Q: What does DFT-PBEsol give for the tetragonal Hf₅MnFe₄ (1 1 0) surface (P4/mmm) (t_film = 8.8 Å)?
A: The total magnetic moment per atom is 0.35 Bohr magnetons per atom.

Task: estimate the DFT (r2SCAN) result for cubic Ta₆FeIr (Pm3̄).
Answer: density of states within about 0.4 eV of the Fermi energy 0.558 states/eV per atom, isotropic shear modulus μ (Hill approximation) 119.5 GPa, VRH Young's modulus 308.2 GPa, C11 485.7 GPa, C12 123.1 GPa and C44 89.87 GPa

Q: What does DFT-PBEsol give for V_Ti× in tetragonal TiPd₅Sb (P4/mmm) (28-site supercell)?
A: The density of states within about 0.4 eV of the Fermi energy is 0.335 states/eV per atom.

Q: What does PET-MAD-S 1.6 (machine-learned potential) give for Hf_Nb (site 1 of 2) in hexagonal niobium diselenide (NbSe₂) (P6₃/mmc) (1 out of 12) (remark: doubtful: it includes the strain energy of another functional's geometry)?
A: The substitution energy is -1.38 eV.

Q: What does hybrid DFT (HSE06) give for the (010) surface of Sr2ZnAl3 (Cm) (11.7 Å film) (remark: doubtful: it includes the strain energy of another functional's geometry)?
A: The specific surface energy is 0.89 J/m².

Task: estimate the DFT (r2SCAN) result for Sb_Nb in A15 Nb₃Si (Pm3̄n) (1 out of 24).
Answer: a-axis length 5.119 Å, average of the 14 shortest interatomic distances from the doping site 3.047 Å and relative change in mean atomic volume 1.223 %

Task: estimate the DFT (r2SCAN) result for the tetragonal CoPdP (1 0 0) surface (P4/nmm) (t_film = 5.3 Å).
Answer: density of states within about 0.2 eV of the Fermi energy 0.520 states/eV per atom

Task: estimate the EAM (force field) result for hexagonal PtNi₂Cu₃ (P6̄m2) (remark: without LO-TO splitting).
Answer: top zone-centre optical mode 280 1/cm

Q: What does optB88-vdW give for the cubic RuPdP (1 1 0) surface (F4̄3m) (t_film = 9.8 Å)?
A: The density of states within about 0.2 eV of the Fermi energy is 0.604 states/eV per atom.

Task: estimate the DFT-PBEsol result for Sc_Au in tetragonal TiAu₂ (I4/mmm) (1 out of 18).
Answer: density of states within about 0.4 eV of the Fermi energy 0.766 states/eV per atom, spin polarisation near the Fermi level 21.20 %, total magnetic moment per cell 5.589 μB and largest atomic spin magnetic moment 0.754 μB

Q: What does rVV10 give for V_Mo× (site 1 of 2) in trigonal TiMo₂Se₆ (P3m1) (36-site supercell)?
A: The density of states within about 0.4 eV of the Fermi energy is 0.475 states/eV per atom.

Task: estimate the hybrid DFT (HSE06) result for Nb substituting for Si in α-quartz SiO2 (P3221) (1 in 9).
Answer: lattice parameter c 5.427 Å, average of the 4 shortest interatomic distances from the doping site 1.904 Å and relative change in mean atomic volume 7.573 %

Q: What does hybrid DFT (HSE06) give for rhombohedral Y₂Ir₃Rh (R3̄m)?
A: The formation enthalpy is -0.89 eV per atom.

Q: What does mTASK give for a neutral Cs vacancy in Cs2IrPdO6 (P-3m1) (30-atom cell) (remark: not the ground state)?
A: The total magnetic moment per cell is 8.005 μB and the largest atomic spin magnetic moment is 1.444 μB.

Q: What does hybrid DFT (HSE06) give for V_Se× (site 1 of 2) in orthorhombic Sc₄BiSe₃ (Pmmm) (32 atoms per supercell, pure elements as reference) (remark: doubtful: it includes the strain energy of another functional's geometry)?
A: The E_form is 4.11 eV.

Task: estimate the PBEsol+DMFT result for a nanosheet of orthorhombic CoC₄N₂H₄Cl₂ (Cmmm) (2L).
Answer: largest long-lived d-shell local moment in the paramagnetic state 2.845 μB and largest instantaneous d-shell magnetic moment 2.880 μB